DFT results

crystal & system & theory & quadrupole coupling eQVzz/h of ⁶⁹Ga [MHz] & field-gradient asymmetry η & net spin on the atom (in its Voronoi cell) [electrons] & net s spin on the atom (in its PAW sphere) [electrons] & net p spin on the atom (in its PAW sphere) [electrons] & net d spin on the atom (in its PAW sphere) [electrons] \\
\hline
monoclinic Ga$_2$O$_3$ & defect pair of substitutional Ca on the Ga site and substitutional Cl on the O site, charge +2, spin 1, on the Ga site with 4 O at a mean 1.84 Å and the O site with 3 Ga at a mean 1.91 Å, about C1 symmetry, nucleus: Ga with 6 O at 1.90 to 2.20 Å, 2.0 Å from the atom with the most spin & HSE06 & 18.6 & 0.22 & -0.007 & -0.003 & -0.007 & -0.001 \\